oxygen-vacancy–nitrogen complex near the interface of an amorphous La₂O₃ film on amorphous SiO₂, 0.5 Å into the a-La₂O₃ from interface 1 | HISS (remark: one site in one model; not checked against measurements) | binding energy of N relative to a free N atom (positive if bound), charge state +1 before and after binding: 5.02 eV | binding energy of N relative to a free N atom (positive if bound), charge state 0 before and after binding: 4.96 eV | E_bind of N (isolated-atom reference, positive = stable against loss of the atom), E_F at mid-gap of amorphous La₂O₃: 5.38 eV | energy gain on capture of a free N atom (positive if bound), Fermi level at the a-La₂O₃ conduction band minimum: 8.06 eV
V_O–H complex near the Al₂O₃/4H-SiC(0001) interface, 0.8 Å into a-Al₂O₃ from interface 1, Al₂O₃/4H-SiC(0001) (Si face) | HISS (remark: one site in one model; includes a wider rearrangement of the stack; not checked against measurements) | energy of the passivation reaction with atoms taken from or returned to H₂ molecules, for a Fermi level in the middle of the 4H-SiC band gap (negative when exothermic): -1.24 eV
amorphous In-Ga-Zn-O (In:Ga:Zn = 3:2:1), In atom (bonded to 6 O at 2.11 to 2.35 Å), defect-free quenched configuration #6 | HSE06 on r²SCAN geometries (remark: such values missed their lab check, which had only other elements; a learned potential made the glass) | quadrupole coupling constant C_Q of ¹¹⁵In: -211 MHz
wurtzite AlN, Al-site Ta (Ta_{Al}), spin-polarized, total moment 1 μB at charge state +1 and 2 μB at charge state 0 | HSE06 (remark: such values missed their lab check) | free-to-bound emission linewidth at 0 K (electron capture in charge state +1): 0.47 eV | PL band width W(0 K) for hole capture by the 0 state: 0.48 eV
aqueous cleavage of the Ti-N bond of Ti(OOH)(OH)2-NHTi(OH)3 (a cluster model of titanium nitride in peroxide) by acid hydrolysis with H3O⁺, 3 extra explicit H2O, [etchant] = 1 M, hydrolysis pathway | PBE0-D3(BJ)/SMD//B3LYP-D4 (remark: this method missed its lab check; the change with temperature is unreliable; the metal has fewer neighbors than in many solids, so may react far more easily than its film; the metal may hold too few waters; ωB97M-V's barriers on metals are below measured ones; forms with a further bridge, which can be much lower, were left out) | log10 k (Eyring, per bond, k in s⁻¹, 80 °C, 1 M etchant): 9.6 | log10 k (Eyring, per bond, k in s⁻¹, 160 °C, 1 M etchant): 9.0
C (space group Fd3̄m), complex formed by a substitutional N dopant and a substitutional Al dopant (N_{C}–Al_{C}), ground-state structure at each charge state q | HSE06 | ΔE^f (q = 0, hydrostatic, ΔV/V_0 = -1.5%): 410 meV | ΔE^f (q = 0, hydrostatic, ΔV/V_0 = +1.5%): -402 meV | formation energy relative to the unstrained crystal at -2% biaxial strain in the (001) plane, most stable orientation, defect charge 0: 949 meV | formation energy relative to the unstrained crystal at +2% biaxial strain in the (001) plane, most stable orientation, defect charge 0: -955 meV | change in defect formation energy at -1% strain under uniaxial stress along [110] for charge state 0, most favorable orientation: 224 meV | change in defect formation energy at +1% strain under uniaxial stress along [110] for charge state 0, most favorable orientation: -247 meV
B1 MgO, Mg-site Nb (Nb_{Mg}), charge state +3 | PBEsol (partly with r²SCAN force constants) + T-matrix (remark: not checked against measurements; the defect's scattering is probably a little low; a charged defect's resonance can depend on the cell's size) | lowest resonance frequency in phonon scattering from the phase shifts, including broad resonances: 4.9 THz
C-type O₃Y₂, interstitial Ti atom (Tiᵢ), at the lowest point of the migration energy curve | PBEsol (remark: not checked against measurements) | defect relaxation volume in charge state +2 at E_F = E_VBM: 9.1 Å^3 | trace of the relaxation volume tensor for q = +2, E_F at the CBM: 17.3 Å^3
aminated monoclinic HfO2(001), with 3.8 bridging NH2 and 3.8 bridging OH per nm², surface N atom (bonded to 2 H and Hf, and to C of the adsorbate; 0.7 Å above the adsorbate-free surface's top heavy atom) beside intact adsorbed hexafluoroacetylacetone (enol), coverage 0.95 per nm² | HSE06 ΔSCF on r²SCAN+rVV10 geometries (remark: its lab check passed, but had no case like this; the surface is metastable, as it has a lower form; at best metastable, as a reacted form is lower; a bond of the surface opens) | E_B(N 1s) (adsorbate-free surface E_vac = 0, calibrated to one experimental line): 404.34 eV
low-cristobalite SiO₂(101) (single-silanol coverage: 4.9 nm⁻²), band of the Si-O stretch of OH bonded to Hf and Si (one mode per cell) at the reacting site after the step Hf-O-H* + SiCl4 → Hf-O-SiCl3* + HCl (earlier: HfCl4 binds at O-H and loses Cl as HCl, then H2O replaces the grafted group's Cl with OH, releasing HCl (three times)), slab model with a cell area of 1.6 nm² | PBEsol (remark: another conformer than in r2SCAN+rVV10; the product may have lower forms) | average bond length for the stretching mode: 1.683 Å
Cu_Mo at the coincidence interface of tetragonal MoSi₂(110) with wurtzite AlN(0001̄) terminated by N, interfacial solute density of one atom per 0.71 nm², 4:9 surface cells in coincidence at 0.1°, AlN side strained by -2.8% and -3.1% | r2SCAN (remark: this method missed its lab check; an idealized interface, with no sites tried inside the AlN; may depend strongly on the coverage; the conductor would break within itself first; the fracture surfaces are metastable) | Rice-Wang change in work of separation per solute atom, solute on the MoSi₂ fracture surface (negative if embrittling): -1.86 eV | change in ideal work of separation per unit area on solute segregation, solute remaining on the MoSi₂ surface: -0.42 J m⁻²
gaseous MoH2(O)Cl2 | ωB97X-D3(BJ) | total dipole moment: 0.70 D
β-Si3N4(0001) with 6.0 NH2 and 6.0 NH per nm², band of the symmetric N-H stretch of weakly hydrogen-bonded NH2 bonded to Si (one mode per cell) at the reacting site after the step N-H* + N-HfCl3* → (N)2HfCl2* + HCl (earlier: HfCl4 binds at N-H and loses Cl as HCl), 1.5 nm² cell | r²SCAN+rVV10 (remark: such values missed their lab check in r2SCAN+rVV10; the product may have lower forms; rough for a hydrogen-bonded group) | Morse-corrected vibrational frequency: 3393 cm-1
Ge-doped MgZnO₂ (Pmc2₁), 12.5% Ge_Zn, 2.6×10²¹ cm⁻³, ordered alloy host, neutral periodic dopants, undoped r2SCAN lattice kept, Wyckoff site symmetry m, no SOC | HSE06 on r²SCAN geometries (remark: not checked against measurements; the host is distorted throughout the cell; another form is close in energy, and other methods may prefer it; the conduction band edge is ill-defined) | ΔE of the lowest split CBM level (doped minus undoped): -2.418 eV | CB-edge spectral weight in the lowest split level: 35 % | doping-induced shift of the second-lowest level of the split conduction band edge: 0.875 eV | spectral weight of the second-lowest CBM-derived level: 59 %
organosilicate glass (SiCOH) with one methyl group to each Si (modelled as Si22C22O33H66), reaction Si-CH3 + H2S → Si-SH + CH4 of one molecule with one Si-CH3 bond, mean over 3 typical bonds | r²SCAN on r²SCAN+rVV10 geometries (remark: barely checked against measurements; the glass is a bond-switching model; probably about 0.2 eV too low, to judge by coupled cluster on molecules) | transition-state energy relative to the gas-phase molecule and pristine glass: 2.59 eV | ΔE‡ relative to the molecule's lowest minimum beside the bond: 2.56 eV
amorphous In-Ga-Zn oxide (In:Ga:Zn = 1:4:1), O atom (bonded to 1 In, 1 Ga and 1 Zn; 2.81 Å from the defect) at an O vacancy holding two H (charge +2; as one H on metal and a hydroxyl; the missing O was bonded to 3 Ga and 1 Zn; nearest metals Ga at 1.8 Å, Ga at 2.0 Å, Ga at 2.4 Å, Zn at 2.7 Å and Ga at 3.5 Å) | r2SCAN (remark: not checked against measurements; a learned potential made the glass; without the cell's charged background, about 0.2 eV higher per unit of positive charge; with the core hole its sign may differ) | O 1s BE shift (initial state only) vs. mean O BE of the defect-free film: 0.04 eV | initial-state chemical shift of the O 1s XPS binding energy from the same atom's defect-free value: -0.03 eV
gaseous NbF5, name: niobium pentafluoride | G0W0@ωB97X-D3(BJ)//ωB97X-D3(BJ) (remark: not checked against measurements) | ionisation energy of occupied level 1, counted from the highest, degenerate levels grouped: 15.3 eV | ionisation energy of occupied level 2, counted from the highest, degenerate levels grouped: 15.5 eV | ionisation energy of occupied level 3, counted from the highest, degenerate levels grouped: 16.3 eV | ionisation energy of occupied level 4, counted from the highest, degenerate levels grouped: 17.1 eV | ionisation energy of occupied level 5, counted from the highest, degenerate levels grouped: 17.9 eV | ionisation energy of occupied level 6, counted from the highest, degenerate levels grouped: 18.3 eV
Ga-Zn-O in the amorphous phase (Ga:Zn at. ratio 1:2), Zn atom (bonded to 4 O; 3.51 Å from the defect) at an O vacancy with one H 2.1 Å away (charge +1; as H on metal; the missing O was bonded to 3 Ga; the metals nearest to the vacant site are Ga at 1.9 Å, Ga at 2.2 Å, Ga at 2.4 Å, Zn at 2.6 Å and Zn at 2.7 Å) | HSE06 on r²SCAN geometries (remark: such values missed their lab check; a learned potential made the glass) | ⁶⁷Zn quadrupole coupling C_Q (eQV_zz/h): 29.7 MHz
luzonite Ga₀.₇₅Al₀.₂₅As, Al-site Na (Na_{Al}), alloy with ordered site occupancies | r2SCAN (remark: the spin is unsure) | number of unpaired electrons (q = 0): 2 | number of unpaired electrons (q = -1): 1 | number of unpaired electrons (q = -2): 0.0 | local magnetic moment on the Na atom in charge state 0, within its PAW sphere: 0.02 μ_B
the reaction AlCpCl2* → AlCpCl* + Cl* on Al/Cu-terminated θ-CuAl2(101) | harmonic transition-state theory on optB88-vdW//rev-vdW-DF2 (remark: the same calculation in rev-vdW-DF2 missed its lab check on barriers) | log10 k_fwd (s⁻¹) at 200 °C: 12.1 | log10 k_fwd (s⁻¹) at 300 °C: 12.3 | log10 k_fwd (s⁻¹) at 400 °C: 12.4 | log10(k_rev/s⁻¹) at 300 °C, per site at unit coverages: 12.4 | base-10 logarithm of the reactive sticking coefficient at 300 °C: 0.0
gaseous Mo(NCMe)2, name: bis(acetonitrile)molybdenum | ωB97M-V//ωB97X-D3(BJ) | cation relaxation energy (E_rearranged − E_neutral geometry): -2.43 eV | change in anion energy upon geometry optimization from the neutral structure: -0.45 eV
transition state for F diffusion into Ir(111), F at 1.7 atoms/nm², between the most stable on-surface site and the most stable site in the 2.15–4.3 Å subsurface region | rev-vdW-DF2 (remark: the saddle leads to a state with a displaced host atom) | maximum relaxation distance of any host atom: 4.11 Å | deformation energy E_def of the host lattice: 6.56 eV
aqueous oxidation of the Si-Si bond of SiH3-SiH3 (a cluster model of silicon) by H2O2 with HCl, microsolvated by 3 additional waters, 1 M etchant with its components preassociated, oxidation via a stepwise route | ωB97M-V/SMD//B3LYP-D4 (remark: this method missed its lab check; the vibrations don't confirm a saddle) | overall free-energy barrier ΔG‡ (25 °C, largest climb from the reactants or any earlier minimum): 134.4 kJ/mol | log10 of the reaction rate per bond in 1/s from the Eyring equation at 25 °C with the preassociated etchant complex at 1 M: -10.8
In-Ga-O in the amorphous phase (In:Ga at. ratio 1:1), Ga atom (bonded to 4 O; 3.05 Å from the defect) at an O vacancy holding two H (charge +2; as one H on metal and a hydroxyl; the missing O was bonded to 3 Ga; nearest metals Ga at 1.9 Å, Ga at 2.0 Å, Ga at 2.4 Å, In at 3.3 Å and Ga at 3.3 Å) | r2SCAN (remark: not checked against measurements; a learned potential made the glass; without the cell's charged background, about 0.2 eV higher per unit of positive charge; with the core hole its sign may differ) | Ga 1s BE shift (initial state only) vs. mean Ga BE of the defect-free film: 0.52 eV | initial-state chemical shift of the Ga 1s XPS binding energy from the same atom's defect-free value: 0.05 eV
clean w-ZnO(101̄0), ligand transfer O* + GeF4 → O-GeF3* + F*, which hands F to a top Zn atom (originally bonded to 3 O), in-plane supercell area: 1.34 nm2 | RPBE//r²SCAN+rVV10 (remark: not checked against measurements; a higher saddle may lie on the way; the saddle covers only a later part of the step) | reaction barrier with respect to the adsorbed reactant: 0.73 eV | E_TS − E_separated reactants: -0.59 eV
oxidation of the Si-Si bond in the silicon cluster model SiH₂(SiH₃)-SiH₃ by H₂O₂ in aqueous solution, microsolvated by 6 additional H2O, c(etchant) = 1 mol/L, oxidation in multiple steps | LC-ωPBE-D3(BJ)/SMD//B3LYP-D4 (remark: this method missed its lab check) | overall free-energy barrier ΔG‡ (25 °C, largest climb from the reactants or any earlier minimum): 144.3 kJ/mol | log10 k (Eyring, per bond, k in s⁻¹, 25 °C, 1 M etchant): -12.5
substitutional hafnium (Hf_Ga) near the interface in an amorphous Al₂O₃-on-InGaZnO₄ stack, both layers amorphous, 0.4 Å from interface 2 in a-InGaZnO₄, coordinated by 5 O | r2SCAN (remark: one site in one model; shallow levels aren't counted) | Fermi-level-independent charge state in the band gap of amorphous InGaZnO₄: 1 e
unbroken Si-O bond near the SiO₂-on-Si(001) interface, 0.7 Å into the amorphous SiO2 from interface 1, total charge 0, reaction: among the atoms of Si-O + HF, a step that breaks F-H and forms Si-F and O-H | HSE06 (remark: one path at one site in one model; a more direct path may be much lower; not checked against measurements) | TS energy referenced to the separated reactants, neutral site and gas-phase HF: 1.11 eV
the aqueous cleavage of the Si-O bond of Si(C(CH3)3)(OH)2-OSiH3 (a cluster model of a low-k film or a silane's monolayer) by HF with H3O⁺, 3 further explicit waters, etchant at 1 mol/L, its parts already together, associative path | ωB97M-V/SMD//B3LYP-D4 (remark: this method missed its lab check) | gas-phase electronic contribution to ΔG‡ at 25 °C: -71.5 kJ/mol | ΔΔG‡_solv (continuum model, 25 °C): 76.5 kJ/mol | ΔZPE term of the free-energy barrier ΔG‡ at 25 °C: 11.4 kJ/mol | thermal correction to ΔH‡ at 25 °C (ZPE not included): -2.5 kJ/mol | entropic barrier −TΔS‡ at 25 °C: 61.6 kJ/mol
Si(110) covered with hydrogen except at the reacting site, band of the symmetric Si-Cl stretch of Cl bonded to Si (mixed with the Si-Si stretch of Si bonded to three Cl and Si; the higher in wavenumber of 2 such; one mode per cell) at the reacting site after the step SiCl4(g) → SiCl3* + Cl* (at two bonded surface atoms (bare Si and bare Si)), slab model with a cell area of 1.3 nm² | rev-vdW-DF2 (remark: not checked against measurements; the product may have lower forms) | out-of-plane IR intensity per cell: 41 km/mol
amorphous In-Ga-Zn-O (In:Ga:Zn = 2:1:3), Zn atom (bonded to 4 O at 1.90 to 2.08 Å), defect-free quenched configuration #3 | r2SCAN (remark: such values missed their lab check; a learned potential made the glass; the sign means little, as η is near 1) | ⁶⁷Zn quadrupole coupling C_Q (eQV_zz/h): 17.3 MHz | EFG asymmetry parameter η: 0.97
surface reaction RhF₆(ads) → RhF₅(ads) + F(ads) on Al/Rh-terminated RhAl(110) initially covered with CH₃CH(CH₂)CH₃ at 3.0 per nm², periodic surface cell of 1.01 square nanometres | optB88-vdW//rev-vdW-DF2 (remark: the same calculation in rev-vdW-DF2 missed its lab check on clean surfaces' barriers; further bonds break past the saddle) | E_a,app (from the gas-phase reactant): -8.22 eV